| Crystal | Symmetry | Method | Remark | Magnetic moment per atom [μB per atom] |
|---|---|---|---|---|
| BO6V3 | Pnma | r²SCAN+U+rVV10 | the magnetic order is undecided | 0.60 |
| Al2Fe3Ga | P4/mmm | r2SCAN meta-GGA | - | 0.00 |
| Ag2CdGeTe4 | I-4 | r2SCAN meta-GGA | - | 0.00 |
| CrV8 | I4/mmm | r2SCAN meta-GGA | - | 0.00 |